First-principles data

[vdW-DF-cx] Hf3S2Se3Te (space group Cm) (remark: doubtful: the gap is so narrow that the bands may be crossed or inverted): calculated E_g = 0.1 eV
[r²SCAN] tetragonal cadmium indium oxide (CdIn2O4) (space group P-42m) (remark: without LO-TO splitting): highest-frequency Γ mode without LO–TO splitting = 615 cm^-1
[GGA-PBEsol] orthorhombic Cd3MgS2SeTe (space group Amm2) (remark: doubtful: two programs disagree under PBEsol): direction-averaged optical dielectric constant = 7.158, n_avg (long-wavelength limit, mean over directions) = 2.675
[PBEsol0] rhombohedral cadmium selenide (CdSe) (space group R3m): calculated E_g = 2.0 eV; vs measured: CdSe (hexagonal, P63mc): band gap 1.75 eV (293 K)
[SCAN] beta-HgS, -0.5% [001] uniaxial strain: E(ε) − E(0) = 0.051 meV atom⁻¹, uniaxial stress σ (positive in tension) = -0.094 GPa
[r²SCAN] tetragonal Rb-Mg-Bi compound RbMgBi (space group P4/nmm), (110) in-plane biaxial strain of -1.5%: mean atomic volume = 35 Å^3/atom
[r²SCAN] D022 MoNi3 (space group I4/mmm): Debye temperature derived from elastic moduli = 478.8 K
[HSE06] rhombohedral N2SiZn (space group R3m): calculated E_g^dir = 2.027 eV
[evGW@r2SCAN] tetragonal gallium aluminum phosphide (GaAl5P6) (space group P-4m2): calculated E_g^dir = 2.502 eV
[CHGNet 0.3.0 (machine-learned potential)] Li2PtH6 (space group Fm-3m), +2.4% biaxial strain in the (001) plane: E(ε) − E(0) = 0.483 meV atom⁻¹, mean biaxial stress (tension positive) = 0.434 GPa
[r²SCAN] BeF2 (space group I-42d): E_f = -3.5 eV per atom; vs measured: BeF2 (phase not stated): formation enthalpy -1026.8 kJ/mol (298 K)
[PET-OMAD-S (machine-learned potential)] trigonal Nb-Ru compound Nb2Ru (space group P-3m1), at a pressure of 4 GPa: lowest Γ-point phonon frequency excluding acoustic modes (imaginary reported as negative) = 159.4 cm^-1